Simulation summary

Rb2MgH4 (I4/mmm), on the lattice of Cs2MgH4 | PBEsol (remark: without LO-TO splitting) | ω_max(Γ) 951 cm-1
MgYPd₄ (No. 216) | PBEsol (remark: without LO-TO splitting) | ω_max(Γ) 299 cm-1
Al2S2ClBr (Cm), +2.4% biaxial strain in the (010) plane | HSE06+D3 (remark: without LO-TO splitting) | ω_max(Γ) 575 cm-1
Cs2ZnMgI2Br4 (I4/mmm) | MACE-MPA-0+D3(BJ) (machine-learned potential) (remark: without LO-TO splitting) | ω_max(Γ) 208 cm-1
Ca₂HfZrSbP₃ (No. 6), +1% equibiaxial strain in (001) | PET-MAD-S 1.6 (machine-learned potential) (remark: without LO-TO splitting) | ω_max(Γ) 307 cm-1
Sn₇Si (No. 160), (112̄0) in-plane biaxial strain of +1.5%, no out-of-plane cell relaxation | PET-OMAD-S (machine-learned potential) (remark: without LO-TO splitting) | ω_max(Γ) 298 cm-1
NbRu₅ (No. 189) | PBEsol (remark: without LO-TO splitting) | ω_max(Γ) 233 cm-1
SbS₂ (No. 12), -0.5% equibiaxial strain in (001) | PET-MAD-S 1.6+D3(BJ) (machine-learned potential) (remark: without LO-TO splitting) | ω_max(Γ) 491 cm-1
Ta₂NiIrPt₂Zn₂ (No. 21), +1.6% equibiaxial strain in (001) | HSE06 (remark: without LO-TO splitting) | ω_max(Γ) 230 cm-1
Cs₃Rb₅Se₄ (No. 6) | HSE06 (remark: without LO-TO splitting) | ω_max(Γ) 116 cm-1
LiCuAl₂Te₄ (No. 82) | PBEsol (remark: without LO-TO splitting) | ω_max(Γ) 356 cm-1
Sc₂InS (No. 160) | HSE06 (remark: without LO-TO splitting) | ω_max(Γ) 363 cm-1
Cu₂ZnBr₄ (No. 121) | vdW-DF-cx (remark: without LO-TO splitting) | ω_max(Γ) 200 cm-1
CsAgLi₂Sn₂S₄ (No. 8), with the lattice vectors of CsKLi₂Sn₂S₄ | PBEsol (remark: without LO-TO splitting) | ω_max(Γ) 481 cm-1
ScLiSe2 (R3m) | PBEsol (remark: without LO-TO splitting) | ω_max(Γ) 417 cm-1
Cd₆PtAg (No. 38) | PBEsol (remark: doubtful: it relaxed to a cell whose proportions differ from the given one's by over 8%; without LO-TO splitting) | ω_max(Γ) 170 cm-1
Mn3FeNi2 (P4/mmm), +3% biaxial strain in the (110) plane, other dimensions held | MEAM (force field) (remark: without LO-TO splitting) | ω_max(Γ) 290 cm-1
Au2AgZn (P4/mmm) | BLYP (remark: doubtful: the pseudopotential, basis or grid may have caused an error; without LO-TO splitting) | ω_max(Γ) 170 cm-1
AlO (Immm) | PBEsol (remark: without LO-TO splitting) | ω_max(Γ) 666 cm-1
Ta₃MoO₆ (No. 146), with the lattice vectors of V₃MoO₆ | PET-OMat-S (machine-learned potential) (remark: without LO-TO splitting) | ω_max(Γ) 653 cm-1
Ta₂MoSi (No. 131) | PET-OMAD-S (machine-learned potential) (remark: without LO-TO splitting) | ω_max(Γ) 310 cm-1
MnRhPtAl (No. 216), with the lattice vectors of MnCoPtAl | r2SCAN (remark: without LO-TO splitting) | ω_max(Γ) 319 cm-1
Sc2Se3 (R-3c) | PET-MAD-S 1.6 (machine-learned potential) (remark: without LO-TO splitting) | ω_max(Γ) 299 cm-1
Rb₂LiIrBr₆ (No. 164) | PET-OMat-S (machine-learned potential) (remark: without LO-TO splitting) | ω_max(Γ) 247 cm-1
Pb₃CGe₂ (No. 119) | HSE06 (remark: without LO-TO splitting) | ω_max(Γ) 418 cm-1
MgAcSiBr (No. 166) | rVV10 (remark: without LO-TO splitting) | ω_max(Γ) 307 cm-1
ScAlGa (No. 139) | PET-OMat-S (machine-learned potential) (remark: without LO-TO splitting) | ω_max(Γ) 302 cm-1
K₃Ta₂SbO₉ (No. 164) | r²SCAN+D3(BJ)-ATM (remark: without LO-TO splitting) | ω_max(Γ) 914 cm-1
Cd₄ZnSe₅ (No. 119) | LC-ωPBE (remark: without LO-TO splitting) | ω_max(Γ) 230 cm-1
GeSc₂Te₄ (No. 166) | rVV10 (remark: without LO-TO splitting) | ω_max(Γ) 232 cm-1
CsLi₂BiBr₆ (No. 148) | r²SCAN+D4 (remark: without LO-TO splitting) | ω_max(Γ) 251 cm-1
La₄GeP (No. 123) | PET-MAD-S 1.6 (machine-learned potential) (remark: without LO-TO splitting) | ω_max(Γ) 247 cm-1